First-principles data

phonons at Γ and the response to a field (r2SCAN+rVV10) predicts that AgGaSnSe4 [I-4] has a static permittivity entered in the AMSET transport calculation of 10.5 and an effective polar phonon energy of 21 meV.
r2SCAN+rVV10 gives a (11-20)-oriented surface of HfTaFe4 [P-3m1] a specific surface energy of 3.09 J m-2.
r2SCAN+rVV10 predicts that CaB2C6 [Amm2] has an E_form of -0.20 eV/atom.
DFT-r2SCAN predicts that Pa2Co2Al [P4/mbm] has a magnetization M of 0.00 μB/atom.
DFT-r2SCAN predicts that Mg3Pt2Hg [P4/mmm] has a magnetization M of 0.00 μB/atom.
r2SCAN+rVV10, averaged at 300 K gives SrY2Se4 [Pnma] an avg. mh* of 0.74 m_0.
DFT-r2SCAN predicts that a (100)-oriented surface of Mn2Co3Si [Cmmm] has a workfunction of 4.53 eV.
DFT-r2SCAN predicts that ZrTi2 [P6/mmm] has an E_form of 0.03 eV/atom.
AMSET without the carriers' screening of phonons (r2SCAN's bands fitted to HSE06's, with spin-orbit coupling) predicts that RbCu2TaTe4 [Ama2] has a POP share of the total hole scattering rate at 600 K (pure crystal) of 98 %, an AMSET peak σS² along the most favorable axis divided by σS² along the least favorable axis at equal p-type doping and 600 K of 4.2, a doping-optimised p-type AMSET power factor along the most favourable axis at 600 K of 10.1 μW/(cm K²), an AMSET electrical conductivity at 600 K for a hole concentration of 10¹⁹ cm⁻³ of 11 S/cm and a μh (p = 10¹⁹ cm⁻³, 600 K, AMSET) of 7 cm²/Vs.
DFT-r2SCAN gives IrCu3 [Pm-3m] a width of the photon-energy interval showing hyperbolic behaviour of 0.00 eV, a chroma C* of 6, a color coordinate L* of 83, a color coordinate a* of 2, a CIELAB b* of 6 and a smallest principal plasma frequency ħω_p of 5.27 eV.
DFT-r2SCAN predicts that Ba3Pd2Hg3 [Cmcm] has a shear modulus of 12 GPa and a Young's modulus (Y) of 32 GPa.
DFT-r2SCAN gives NdPdBi [F-43m] a volume of 26.4 A^3/atom.
DFT-r2SCAN predicts that a (10-1)-oriented surface of Li2Ga7 [Cm] (remark: may be polar) has a specific surface energy of 0.82 J m-2.
B3LYP gives LiSrN [P42/mmc] a static dielectric constant of 11.6.
PBE0 gives Sr12Al14O33 [P1] (remark: without LO-TO splitting) an ω_max(Γ) of 910 cm⁻¹.
r2SCAN, from the optical spectrum gives ScHfGaGe3 [Amm2] an intraband plasma frequency of 5.12 eV.
DFT-r2SCAN predicts that Sc4Sn2C [I4/mmm] has a volume of 21.2 A^3/atom.
DFT-r2SCAN gives Pt7Ag4 [C2/m] a shear modulus of 55 GPa and a Young's modulus (Y) of 150 GPa.
HSE06, on the structure from r2SCANh, of the electrons alone, at long wavelengths gives AgCu2TaS4 [P-42m] a HSE06 refractive index of 2.189 and an optical birefringence from the HSE06 hybrid functional of 0.084.
DFT-r2SCAN gives Sc3MgIn4 [I4/mmm] a shear modulus of 43 GPa and a Young's modulus (Y) of 107 GPa.
r2SCAN+U with the gap of HSE06, with independent particles gives MnFeGaO4 [Imma] a film k at 193 nm of 0.59 and a n_film(193 nm) of 2.30.
Boltzmann equation in r2SCAN gives Ho6WO12 [R-3] a fraction of the phonon thermal conductivity carried by interband tunneling at room temperature (r2SCAN BTE) of 11.00 %, a ratio of κL in the most conductive direction to that in the least conductive at room temperature (Boltzmann transport, r²SCAN) of 1.32, a r2SCAN BTE phonon thermal conductivity κph in the direction of poorest heat conduction at room temperature of 3.85 W/m·K, a mean relative phonon linewidth at room temperature (BTE, r2SCAN) of 2.40 % and an orientationally averaged κ_lat at room temperature from r2SCAN of 4.26 W/m·K.
DFT-r2SCAN predicts that Li3BiO4 [Pmn21] has a shear modulus of 29 GPa and a Young's modulus (Y) of 75 GPa.
r2SCAN+rVV10 predicts that Rb3SbSe4 [Pnma] has a lattice thermal conductivity along the a axis at room temperature from the Boltzmann transport equation with r2SCAN of 0.35 W/m·K, a lattice thermal conductivity along the b axis at room temperature (BTE, r2SCAN) of 0.38 W/m·K, a c-axis lattice thermal conductivity at room temperature from the Boltzmann transport equation with r2SCAN of 0.29 W/m·K, a Λ at κ_cum/κL = 0.5 (r2SCAN phonon BTE, 300 K) of 10.3 nm, an isotopically pure average lattice thermal conductivity at room temperature (r2SCAN, BTE) of 0.34 W/m·K and a relative weight of four-phonon processes in the scattering of heat-conducting phonons at room temperature (r2SCAN Boltzmann transport) of 13.2 %.